Calculated properties

Q: What does HISS give for the As_Ga substitutional defect near the HfO2/GaAs(110) interface (1.1 Å deep in GaAs, measured from interface 2 (lower (110) face of GaAs against HfO2), 3 As + 1 O neighbours) (remark: one site in one model; includes a wider rearrangement of the stack; the defect moves or rebonds away from this site; not converged with the cell's size; the same calculation in HSE06 missed its lab check)?
A: The transition level above valence band of GaAs (0/-2) is 1.16 eV.

Q: What does HSE06 give for a vacant arsenic site near the boundary between the Al2O3 overlayer and gallium-terminated GaAs(001) (interface 1 (Al2O3 on the upper cation-terminated (001) face of GaAs), 7.6 Å into GaAs, bonded to 4 Ga) (remark: one site in one model; one charge is only metastable; the defect moves or rebonds away from this site; not converged with the cell's size; this method missed its lab check)?
A: The transition level above valence band of GaAs (-1/-2) is 1.26 eV, the transition level below conduction band of GaAs (-1/-2) is -0.01 eV, the transition level above valence band of amorphous Al2O3 (-1/-2) is 3.99 eV and the transition level below conduction band of amorphous Al2O3 (-1/-2) is 1.45 eV.